First-principles data

Li2Mg (Cmcm) by r2SCAN → calculated band-gap energy 0.00 eV
Ga3BP4 (P-4m2, No. 115), (001) biaxial strain, ε = +1.5% by GW (G0W0@HSE06) → calculated band-gap energy 1.64 eV
Li2InGaTe4 (I-4), at 8 GPa by GLLB-SC → calculated band-gap energy 2.57 eV
Cu2InAlSe2S2 (P1, No. 1) by HISS → calculated band-gap energy 2.39 eV
K2PbHfTe4 (P2/m), at 0.5 GPa by HSE06 → calculated band-gap energy 0.87 eV
cadmium telluride (R3m, No. 160) by HSE06 → calculated band-gap energy 1.65 eV [observed: CdTe (F-43m): band gap 1.56 eV (bulk)]
WSTe (R3m), at 1.5 GPa by HSE06+D3(BJ) → calculated band-gap energy 0.98 eV
SrSi (R-3m), on the lattice of SrAl by HSE06 → calculated band-gap energy 0.00 eV
Na2Pt3Se4 (Fmmm, No. 69) by HSE06 → calculated band-gap energy 1.20 eV
γ-yttrium disilicate by DD-r2SCANH → calculated band-gap energy 8.46 eV
As2SSe2 (R-3m, No. 166), (0001) biaxial strain, ε = -1.5% by HSE06+D3(BJ) → calculated band-gap energy 0.87 eV [observed: unstrained As2SSe2 (amorphous): optical gap 1.62 eV (298 K, photon energy where absorption coefficient is about 8 cm-1, optical transmission)]
Rb2LiBi (Cmcm, No. 63), (001) biaxial strain, ε = +1% by DSH → calculated band-gap energy 1.17 eV